## Al-doped HfO2/SiO2 on Si(001), O atom (bonded to 2 Si at 1.60 to 1.67 Å with an angle of 137°; 3.2 Å from the defect's centre; 1.0 Å into the amorphous SiO2 from the Si/SiO2 interface at the channel's lower face) at a Si dangling bond (backed by three Si) (charge -1; 0.4 Å into the Si from the Si/SiO2 interface at the channel's lower face) in a stack
PBEsol ΔSCF on HSE06 geometries results
remark: atoms' shifts narrowly missed their lab check; one small model of the interface
O 1s core-electron binding energy (CEBE) minus its mean inside the amorphous SiO2 on the channel's top face without the defect: -1.06 eV
initial-state part of the O 1s shift (relative to the mean line inside the amorphous SiO2 on the channel's upper face without the defect): -0.24 eV
final-state (screening) part of the O 1s shift (relative to the mean line inside the amorphous SiO2 on the channel's upper face without the defect): -0.82 eV

## SiO2-covered 4H-SiC(11-20), O atom (bonded to 1 C at 1.20 Å; bonded to the added C; 1.8 Å into the amorphous SiO2 from the interface) at interstitial C (charge 0; 0.8 Å into the amorphous SiO2 from the interface) in a stack
HSE06 ΔSCF results
remark: atoms' shifts narrowly missed their lab check; one small model of the interface; atoms move off their sites
O 1s XPS peak shift toward higher binding energy from the average position inside the amorphous SiO2 before the defect is introduced: -1.63 eV

## amorphous InGaZnO4 (cooled at 270 K/ps), O atom (neighbours Ga at 1.90 Å (which has 5 O), Zn at 1.98 Å (4 O), Zn at 2.05 Å (4 O), In at 2.19 Å (5 O)), defect-free, quenched sample 1
HSE06 ΔSCF on r²SCAN geometries results
remark: not checked against measurements; a learned potential made the glass
ΔEB(O 1s) with respect to the pristine-film O average: 0.01 eV

## amorphous In-Ga-Zn oxide (In:Ga:Zn = 2:1:1), O atom (of a hydroxyl; neighbours In at 2.24 Å (which has 5 O), In at 2.29 Å (6 O), In at 2.31 Å (5 O); H at 0.986 Å; 0.99 Å from the defect) at an O vacancy holding two H (charge +2; as one H on metal and a hydroxyl; the missing O was bonded to 1 In, 1 Ga and 1 Zn; nearest metals Ga at 1.8 Å, Zn at 2.1 Å, In at 2.1 Å, Ga at 3.0 Å and Zn at 3.6 Å)
HSE06 ΔSCF on r²SCAN geometries results
remark: a learned potential made the glass; includes a lasting rearrangement of the glass; without the cell's charged background, about 0.2 eV higher per unit of positive charge
ΔEB(O 1s) with respect to the pristine-film O average: 1.20 eV